Q: What does PBEsol give for ordered Sn0.25Si0.75 [R3m] (+0.75% isotropic strain within the (0001) plane)?
A: The strain energy is 1.261 meV atom⁻¹ and the average of the two in-plane principal stresses (tension taken as positive) is 1.078 GPa.

Task: estimate the r2SCAN result for ZrNbCN [P4/mmm] ([001] axis strained uniaxially by -0.5%).
Answer: V/N 11.7 Å³/atom

Q: What does PBE give for Cd3Mn2Te5 [R-3m] (+2.25% uniaxial strain along [11-20]) (remark: not the ground state)?
A: The mean density of states in a window of roughly ±0.2 eV centred on EF is 0.337 states/eV per atom, the spin polarization P close to the Fermi level is 40.75 % and the maximum local spin moment is 4.627 μ_B.

Task: estimate the PBE result for HfSnO4 [P-4m2].
Answer: heat of formation -2.50 eV atom⁻¹

Task: estimate the PBEsol result for MoGeC2 [P3m1].
Answer: mean density of states in a window of roughly ±0.2 eV centred on EF 0.424 states/eV per atom

Q: What does r2SCAN give for NbV4Si3 [I4/mcm]?
A: The heat of formation is -0.54 eV atom⁻¹.

Task: estimate the MACE-MPA-0 (machine-learned potential) result for MgZr2TiBi2 [Immm] (+2% isotropic strain within the (001) plane) (remark: doubtful: it relaxed to a cell whose proportions differ from the given one's by over 8%).
Answer: strain energy 5.875 meV atom⁻¹ and average of the two in-plane principal stresses (tension taken as positive) 2.008 GPa

Task: estimate the MACE-MPA-0+D3(BJ) (machine-learned potential) result for YPtBi [F-43m] ([001] axis strained uniaxially by -0.8%).
Answer: strain energy 0.525 meV atom⁻¹ and σ (uniaxial, tension positive) -0.846 GPa

Q: What does PBE+U give for EuPdSn [Pnma]?
A: The lattice parameter a is 7.650 angstrom, the b is 4.770 angstrom and the lattice parameter c is 8.130 angstrom.

Q: What does revPBE give for ScInSiGeO7 [P1]?
A: The conduction-band effective mass is 0.45 m₀.

Q: What does PBE give for ordered Sn0.5Si0.5O2 [P6_3] (remark: doubtful: it includes the strain energy of another functional's geometry)?
A: The heat of formation is -1.98 eV atom⁻¹.

Q: What does PBE give for CaF2-type CoSi2 (-2.25% isotropic strain within the (111) plane)?
A: The mean density of states in a window of roughly ±0.2 eV centred on EF is 0.345 states/eV per atom, the mean Fermi speed is 7.348 10⁵ m/s, the strain energy is 13.62 meV atom⁻¹ and the average of the two in-plane principal stresses (tension taken as positive) is -7.401 GPa.

Task: estimate the LAK result for GaAlAsP [Cm] ([100] axis strained uniaxially by +3%).
Answer: conduction-band effective mass 0.39 m₀

Q: What does PBE give for Pb2TiMnO6 [P4/mmm] (+1% biaxial strain in the (001) plane)?
A: The V/N is 12.2 Å³/atom.

Task: estimate the PBE result for HfMoSe3Te [P3m1].
Answer: mean density of states in a window of roughly ±0.2 eV centred on EF 0.348 states/eV per atom

Q: What does r2SCAN give for Ti3GeO4 [Imm2] (remark: doubtful: it includes the strain energy of another functional's geometry)?
A: The heat of formation is -2.28 eV atom⁻¹.

Task: estimate the PBE result for GeSi3C3Sn [P3m1] (+2.4% biaxial strain in the (11-20) plane).
Answer: mean density of states in a window of roughly ±0.2 eV centred on EF 0.158 states/eV per atom and average of the two in-plane principal stresses (tension taken as positive) 6.900 GPa

Task: estimate the PET-MAD-S 1.6 (machine-learned potential) result for a two-dimensional (2D) nanosheet of ordered Mo0.5W0.5Se2.
Answer: heat of formation -0.67 eV atom⁻¹

Task: estimate the PBEsol result for Ag5As [R32] (+1.6% isotropic strain within the (0001) plane).
Answer: perpendicular strain ε⊥ along the (0001) normal -1.643 %

Q: What does LDA give for ordered NiGe0.5Si0.5 [Pmn2_1] (in the Pd2GeSi lattice)?
A: The mean density of states in a window of roughly ±0.2 eV centred on EF is 0.418 states/eV per atom.

Task: estimate the EAM (force field) result for ordered W0.6Mo0.4 [C2/m] (-2% isotropic strain within the (010) plane).
Answer: strain energy 21.70 meV atom⁻¹ and average of the two in-plane principal stresses (tension taken as positive) -11.35 GPa

Task: estimate the r2SCAN result for corundum-type In2O3 [R-3c] (+4.5% shear strain between [1-100] and [0001]) (remark: doubtful: two programs disagree under PBEsol).
Answer: hole effective mass (harmonic mean over directions) 1.586 m₀

Q: What does PBEsol+U give for Ca2ZrTiO6 [Pmm2] (remark: doubtful: it relaxed to a cell whose proportions differ from the given one's by over 8%)?
A: The hole effective mass (harmonic mean over directions) is 1.587 m₀.

Task: estimate the LDA result for Nb3V2CN4 [R-3m].
Answer: mean density of states in a window of roughly ±0.2 eV centred on EF 0.558 states/eV per atom